compound  space group  functional  remark  result
Na2GeN2  I4/mmm  DFT (LDA)  doubtful  hole effective mass (harmonic mean over directions) 1.793 m_0
Cs2NaRhCl6  Fm-3m, no. 225  DFT-PBEsol  -  hole effective mass (harmonic mean over directions) 3.155 m_0; G_VRH 12.94 GPa; E_Hill 32.82 GPa; elastic constant C11 43.75 GPa; elastic constant C12 13.46 GPa
SbGaSSe2  R3m, no. 160  OFR2  doubtful  hole effective mass (harmonic mean over directions) 0.985 m_0
BeZnS2  P-4m2, no. 115  SCAN  -  hole effective mass (harmonic mean over directions) 0.458 m_0
La2ZnPtO6  R-3, no. 148  DFT-PBEsol  -  hole effective mass (harmonic mean over directions) 1.868 m_0; G_VRH 51.65 GPa; E_Hill 140.6 GPa; elastic constant C11 254.2 GPa; elastic constant C12 157.3 GPa
Mg2Pb4TeSSe4  C2/m, no. 12  DFT (LDA)  -  hole effective mass (harmonic mean over directions) 0.175 m_0
MgAl2Se4  P-42m, no. 111  MS2  doubtful  hole effective mass (harmonic mean over directions) 0.910 m_0
Li2LaBiSeS3  Pm, no. 6  DFT-PBEsol  -  hole effective mass (harmonic mean over directions) 0.373 m_0; G_VRH 16.92 GPa; E_Hill 44.70 GPa; maximum phonon frequency at Γ (simulation cell) 273.7 cm-1; mixing enthalpy with respect to P2/m Li2LaBiSe4 and P2/m Li2LaBiS4 9.014 meV/atom; VRH Poisson's ratio 0.321
lithium aluminum disulfide  P6_3/mmc, no. 194  DFT-r2SCAN  -  hole effective mass (harmonic mean over directions) 0.837 m_0
Ti2Pt2GeSi  R3m, no. 160  DFT-r2SCAN  -  hole effective mass (harmonic mean over directions) 0.655 m_0
InGaBr6  C2, no. 5  SCAN  -  hole effective mass (harmonic mean over directions) 1.541 m_0
SnGe2SiSe8  P-4, no. 81  DFT-PBEsol  -  hole effective mass (harmonic mean over directions) 0.425 m_0; G_VRH 10.85 GPa; E_Hill 27.05 GPa; elastic constant C11 33.01 GPa; elastic constant C12 -0.07 GPa
SrBaNI  P-6m2  DFT-r2SCAN  doubtful  hole effective mass (harmonic mean over directions) 3.256 m_0
CsKAuAs  Ama2, no. 40  SCAN+rVV10  -  hole effective mass (harmonic mean over directions) 2.835 m_0
Mg3Zn3S2Te3Se  Cm  DFT-r2SCAN  -  hole effective mass (harmonic mean over directions) 0.526 m_0; maximum phonon frequency at Γ (simulation cell) 330.1 cm-1; mixing enthalpy with respect to Cm Mg3Zn3S2Te4 and Cm Mg3Zn3S2Se4 17.29 meV/atom
Li4GaBr5  I4/m  TASK  -  hole effective mass (harmonic mean over directions) 0.512 m_0
Ta2Nb2Co4SiGe3  I-42m  DFT-PBEsol  doubtful  hole effective mass (harmonic mean over directions) 1.155 m_0
Ba2SrPbTe4  P2/m, no. 10  DFT-r2SCAN  -  hole effective mass (harmonic mean over directions) 0.640 m_0
MgCd4SeTe4  R3m, no. 160  PBEsol+D3(BJ)  -  hole effective mass (harmonic mean over directions) 0.181 m_0
SrGeNb2O8  C2/m, no. 12  DFT-r2SCAN  -  hole effective mass (harmonic mean over directions) 1.557 m_0
CaN6  P21/m  SCAN+rVV10  -  hole effective mass (harmonic mean over directions) 3.032 m_0
MgCd3Se3S  R3m  DFT-r2SCAN  -  hole effective mass (harmonic mean over directions) 0.440 m_0; maximum phonon frequency at Γ (simulation cell) 316.4 cm-1; mixing enthalpy with respect to P-43m MgCd3S4 and P-43m MgCd3Se4 4.224 meV/atom
LGSe  P-4m2, no. 115  PBEsol+D3(BJ)  doubtful  hole effective mass (harmonic mean over directions) 0.417 m_0
AgMgZnGaS4  I-4, no. 82  DFT-HSE06  -  hole effective mass (harmonic mean over directions) 0.748 m_0; mixing enthalpy with respect to I-42m AgZn2GaS4 and I-42m AgMg2GaS4 -0.021 meV/atom
BaSr3Mg2Sb2As2  Cm, no. 8  vdW-DF  -  hole effective mass (harmonic mean over directions) 0.386 m_0; mixing enthalpy with respect to Cm BaSr3Mg2Sb4 and Cm BaSr3Mg2As4 -4.336 meV/atom
BeInAlTe4  I-4, no. 82  DFT-r2SCAN  -  hole effective mass (harmonic mean over directions) 0.318 m_0; G_VRH 21.29 GPa; E_Hill 53.31 GPa; elastic constant C11 53.42 GPa; elastic constant C12 23.90 GPa; elastic constant C13 27.96 GPa
Ag2InAlTe2Se2  P1, no. 1  optPBE-vdW  -  hole effective mass (harmonic mean over directions) 0.165 m_0
SbAlF6  R-3, no. 148  HISS  doubtful  hole effective mass (harmonic mean over directions) 3.310 m_0
Mg3AlGaO6  R3m, no. 160  DFT-PBEsol  doubtful  hole effective mass (harmonic mean over directions) 4.307 m_0
CsCaBrCl2  P4/mbm  PBEsol+D3(BJ)  -  hole effective mass (harmonic mean over directions) 1.354 m_0; mixing enthalpy with respect to P4/mbm CsCaCl3 and P4/mbm CsCaBr3 -5.153 meV/atom
CuInCl4  I-4  DFT-r2SCAN  doubtful  hole effective mass (harmonic mean over directions) 8.360 m_0
Li2AgBiBr6  R3  PBEsol+D3(BJ)  -  hole effective mass (harmonic mean over directions) 1.506 m_0